At the TASK level, oxygen vacancy near the a-HfO2/a-In3GaZn2O8 interface (0.5 Å deep in the a-In3GaZn2O8 layer measured from interface 1, bonded to 1 Ga, 1 Hf and 1 Zn) (remark: one site in one model; a lower structure may be missing; the same calculation in HSE06 missed its lab check) shows an effective correlation energy U_eff at charge state +1 of -1.33 eV.
According to PBEsol ΔSCF on HSE06 geometries, an O atom (bonded to 3 Al at 1.78 to 2.01 Å and 1 Hf at 2.66 Å; 2.4 Å from the defect's centre; 1.5 Å into the amorphous Al2O3 from the interface) at an O vacancy (charge 0; 0.3 Å into the amorphous Al2O3 from the interface) in a stack of bilayer of a-HfO2 on top of a-Al2O3 (remark: atoms' shifts narrowly missed their lab check; one small model of the interface; the band offset between the layers probably has the wrong sign) has an oxygen 1s binding energy minus its average over the interior of the amorphous HfO2 lacking the defect of 0.98 eV, an initial-state (IS) core-level shift ΔE_IS of O 1s, with the mean binding energy inside the defect-free amorphous HfO2 taken as zero of 0.44 eV and an O 1s CLS, screening part (ref. mean line inside defect-free a-HfO2) of 0.54 eV.
According to r²SCAN on HSE06 geometries, a carbon monovacancy adjacent to a substitutional aluminum impurity at the silicon site in 4H-SiC (4H, charge state 0, S = 1/2, hexagonal C and quasi-cubic Si sites, approximately Cs symmetry) has a total net spin on aluminum atoms of 0.02 electrons, a total net spin on carbon atoms of 0.25 electrons and a total net spin on silicon atoms of 0.73 electrons.
At the r²SCAN+rVV10 level, co-substituted antipolar Pbca-ZrO2 with Ga at a cation fraction of 6.25% and F at an anion fraction of 3.12% (0 GPa, Zr30Ga2O62F2 quasirandom supercell, single configuration) (remark: not checked against measurements) shows a shortest pseudocubic lattice parameter of 5.017 Å, a middle pseudocubic lattice parameter of 5.081 Å and a length of the longest pseudocubic cell edge of 5.246 Å.
At the rev-vdW-DF2//r²SCAN+rVV10 level, the reaction O-[C3H9Si]* + MoO2Cl2 → O-MoO2Cl* + [C3H9Si]Cl at a full inhibitor layer of (diethylamino)trimethylsilane (bound by SiMe3(NEt2) + H* → SiC3H9* + C4H11N; 2.7 per nm²), less one molecule per cell, on amorphous Al2O3 with 7.2×10¹⁴ OH/cm² (1.11 nm² periodic slab model) (remark: not checked against measurements; one patch of a glass that a learned potential made; the slab has a lower form) shows a transition-state energy referenced to the reactants at infinite separation of 0.27 eV, an activation energy from the adsorbed state of 1.23 eV, an energy of the adsorbed products relative to the separated reactants of -0.60 eV and a net reaction energy with reactants and products at infinite separation of -0.21 eV.
At the PBE0-D3(BJ)//ωB97X-D3(BJ) level, dissociative ionization of gaseous Ti(NH3) to Ti + NH3⁺ + 2 e⁻ by electron impact (remark: not checked against measurements; a ground state's spin is unsure) shows a thermochemical threshold E_th(0 K) of 10.80 eV.
According to optB88-vdW//rev-vdW-DF2, W(CO)(ads) → W(ads) + CO(ads) on W(110) (remark: this method puts whole depositions too far uphill) has an energy change of the surface reaction, each species adsorbed on its own of 0.08 eV.
According to r²SCAN-D4//ωB97X-D3(BJ), the gas-phase dissociation CH2ClBr → CH2Cl + Br (remark: not checked against measurements) has a bond dissociation energy at 0 K of 2.58 eV.
According to DD-r²SCAN + one-dimensional multiphonon theory with HSE06 coupling, rhodium at an interstitial site in monoclinic HfO2 (net spin moment: 1 μB for charge +4, 0 μB for charge +3) (remark: an unsure charge correction; the host also self-traps holes; the repulsion is overstated; such values missed their lab check badly, and real capture can be far faster) has a direct non-radiative multiphonon capture cross-section for holes at room temperature, defect initially in charge state +3 of 6e-22 cm².
At the r²SCAN+rVV10 on rescaled rev-vdW-DF2 geometries level, the Si-terminated IrSi(011) surface with one Si atom at 4.5 Å depth replaced by Ta (lattice constants ordered b < a < c) (remark: the same calculation in rev-vdW-DF2 missed its lab check on pure metals; a whole plane shifted sideways, so it may depend on the slab's size) shows an E_f(Ta_Si) with respect to solid Ta and Si of 1.00 eV.
At the r²SCAN+rVV10 level, wurtzite AlN with Gd on 16.7% of the cation sites ((0001) film at -1% biaxial strain, one quasi-random Al40Gd8N48 cell, uniform polarization reversal through the layered hexagonal structure) shows a c-axis spontaneous polarization, half the polarization change on switching of 126.4 μC/cm², an anion switching displacement relative to the cations (mean) of 1.217 Å and an average dynamical charge per anion along the switching path of -2.95 e.
At the DFT-PBEsol level, the tungsten–vacancy pair in bcc Ta (in the energetically most favorable arrangement on its migration route) (remark: this method missed its lab check) shows a V_rel of -10.0 Å3.
At the r²SCAN+rVV10//rev-vdW-DF2 level, splitting of BHOC(CH3)(CHC(CH3)(O))* on Rh(111) into co-product adsorbates acetylacetonate (acac*) and BH* (acac: acetylacetonate) (remark: not checked against measurements; the slab's lower magnetic state isn't used) shows an energy change of the surface reaction, each species adsorbed on its own of 0.62 eV.
According to DFT-r2SCAN, the 11 non-hydroxyl O atoms (those within 4 Å of the defect) at interstitial H (charge +1; as a hydroxyl; nearest metals In at 2.7 Å, Ga at 2.7 Å, In at 2.7 Å, In at 2.8 Å and In at 2.9 Å) in amorphous oxide with a metal composition of In:Ga:Zn = 4:1:1 (remark: not checked against measurements; a learned potential made the glass; without the cell's charged background, about 0.2 eV higher per unit of positive charge) has a mean O 1s binding energy shift in the initial-state approximation, relative to the same atoms without the defect of 0.16 eV.
At the PBE0-D3(BJ)//ωB97X-D3(BJ) level, the gas-phase dissociative ionization e⁻ + AlCl(SMe) → Al(SMe)⁺ + Cl + 2 e⁻ (remark: not checked against measurements) shows a thermochemical threshold E_th(0 K) of 11.55 eV.
At the PBE0-D3(BJ)//ωB97X-D3(BJ) level, the gas-phase dissociative ionization e⁻ + NiCl2(py) → NiCl2⁺ + pyridine + 2 e⁻ (py: pyridine) (remark: not checked against measurements; a ground state's spin is unsure) shows a thermochemical threshold E_th(0 K) of 12.65 eV.